Computed values

Within PBEsol, the (001) cubic CoSe2 surface in Pa-3 (8.8 Å film) (remark: doubtful: it includes the strain energy of another functional's geometry) is found to have a surface formation energy of 0.71 J/m².